With DD-PBE0, we obtain for oxygen vacancy (V_O) in amorphous indium zinc oxide with In:Zn = 1:5 (E<sub>F</sub> at the CBM, referenced to ½O<sub>2</sub>) (remark: a learned potential made the glass; not checked against measurements) a σ(E<sub>f</sub>,min + E<sub>m</sub>,LR) over samples, q = +2 of 0.23 eV.
With DD-PBE0, we obtain for oxygen vacancy (V_O) in amorphous gallium zinc oxide with Ga:Zn = 1:2 (E<sub>F</sub> at the CBM, referenced to ½O<sub>2</sub>) (remark: a learned potential made the glass; not checked against measurements) a σ(E<sub>f</sub>,min + E<sub>m</sub>,LR) over samples, q = +2 of 0.17 eV.
With HSE, we obtain for oxygen vacancy in amorphous In–Ga–Zn–O (In:Ga:Zn = 1:3:6) (E<sub>F</sub> at the CBM, referenced to ½O<sub>2</sub>) (remark: a learned potential made the glass; not checked against measurements) a σ(E<sub>f</sub>,min + E<sub>m</sub>,LR) over samples, q = +2 of 0.40 eV.
With HSE, we obtain for vacant O site in amorphous InGaZnO<sub>4</sub> (3 K/ps quench) (E<sub>F</sub> at the CBM, referenced to ½O<sub>2</sub>) (remark: a learned potential made the glass; not checked against measurements) a σ(E<sub>f</sub>,min + E<sub>m</sub>,LR) over samples, q = +2 of 0.17 eV.